First-principles data

Crystal & Case & Theory & Remark & Result \\
\hline
Ba-doped monoclinic ZrO₂ (P21/c) with Ba on 6.25% of cation sites and charge-compensating vacancies on 3.12% of O sites & epitaxially strained to the (001) plane of the polar phase at 0% biaxial strain, in its own lowest-energy orientation, single Zr₃₀Ba₂O₆₂ SQS & r2SCAN+rVV10 & not checked against measurements & mean static permittivity (at fixed strain) 20.4; static permittivity normal to the film (at fixed strain, with its long axis along the film's normal and its twofold axis in the film's plane) 17.5; mean optical permittivity 4.87; lowest principal static permittivity (at fixed strain) 16.9; middle principal static permittivity (at fixed strain) 22.0; highest principal static permittivity (at fixed strain) 22.2 \\
monoclinic P21/c HfO₂ doped with 6.25% Ti on the cation sites & epitaxially strained to the (111) plane of the polar phase at +1% biaxial strain, in its own lowest-energy orientation, single Hf₃₀Ti₂O₆₄ SQS & DFT (r2SCAN) & not checked against measurements; the monoclinic phase is strongly distorted & mean static permittivity (at fixed strain) 33.1; static permittivity normal to the film (at fixed strain, with its long axis at about 55° to the film's normal, its twofold axis at about 55° to the film's normal and the normal within its acute angle) 22.6; mean optical permittivity 4.63; lowest principal static permittivity (at fixed strain) 17.0; middle principal static permittivity (at fixed strain) 27.6; highest principal static permittivity (at fixed strain) 54.6 \\
SrZrO₃ (perovskite, 8 f.u. cell, 4 Ba in place of Sr) & one quasi-random cell, stress-free, space group Pmm2, pseudocubic axes a ≤ b ≤ c, single domain at 0 K and fixed strain & DFT-PBEsol & the same calculation in r2SCAN+rVV10 missed its lab check; a very soft mode makes the permittivity uncertain along one axis & mean static permittivity 57.3; static permittivity along a 71.8; static permittivity along b 51.9; static permittivity along c 48.1 \\
Mg-doped monoclinic ZrO₂ (P21/c) with Mg on 3.12% of cation sites and charge-compensating vacancies on 1.56% of O sites & epitaxially strained to the (111) plane of the polar phase at +1% biaxial strain, in its own lowest-energy orientation, single Zr₃₁MgO₆₃ SQS & DFT (r2SCAN) & not checked against measurements; the monoclinic phase is strongly distorted & mean static permittivity (at fixed strain) 22.2; static permittivity normal to the film (at fixed strain, with its long axis at about 55° to the film's normal, its twofold axis at about 55° to the film's normal and the normal within its obtuse angle) 22.7; mean optical permittivity 4.96; lowest principal static permittivity (at fixed strain) 20.9; middle principal static permittivity (at fixed strain) 22.2; highest principal static permittivity (at fixed strain) 23.6 \\
monoclinic (P21/c) HfO2 & clamped to the polar phase's (101) plane at -3% biaxial strain, in its own lowest orientation & DFT (r2SCAN) & not checked against measurements; the monoclinic phase is strongly distorted & mean static permittivity (at fixed strain) 25.3; static permittivity normal to the film (at fixed strain, with its long axis at about 45° to the film's normal, its twofold axis in the film's plane and the normal within its acute angle) 19.6; mean optical permittivity 4.54; lowest principal static permittivity (at fixed strain) 15.8; middle principal static permittivity (at fixed strain) 21.3; highest principal static permittivity (at fixed strain) 39.0 \\
tetragonal (P42/nmc) HfO2 with Ta on 3.12% of the cation sites and N on 1.56% of the anion sites & stress-free, one quasi-random Hf31TaO63N cell & r2SCAN+rVV10 & this method missed its lab check; the tetragonal cell is distorted, and is tetragonal only on average; the cell is held, and may deform if free; functionals disagree widely; the atoms moved further after the cell was relaxed, which leaves some stress & mean static permittivity (at fixed strain) 35.4; lowest principal static permittivity (at fixed strain) 18.3; middle principal static permittivity (at fixed strain) 35.6; highest principal static permittivity (at fixed strain) 52.4 \\
Pca2₁ ZrO₂ with 3.12% Zn on cation sites, compensated by vacancies on 1.56% of O sites & (001) film, biaxial strain ε = 0%, one quasi-random cation arrangement in a Zr₃₁ZnO₆₃ cell & DFT (LDA) & not checked against measurements & mean static permittivity (at fixed strain) 24.7; static permittivity normal to the film (at fixed strain) 26.9; mean optical permittivity 5.45; static permittivity along the long axis a (at fixed strain) 21.0; static permittivity along b (at fixed strain) 26.4; static permittivity along the polar axis c (at fixed strain) 26.9 \\
cerium-substituted P21/c ZrO₂ (6.25% of cation sites) with the dopants filling adjacent cation planes in turn, the planes stacked along the polar phase's b axis & no applied stress or strain, modeled with a Zr₃₀Ce₂O₆₄ cell & hybrid DFT (HSE06) & - & mean static permittivity (at fixed strain) 20.1; lowest principal static permittivity (at fixed strain) 17.1; middle principal static permittivity (at fixed strain) 20.7; highest principal static permittivity (at fixed strain) 22.4 \\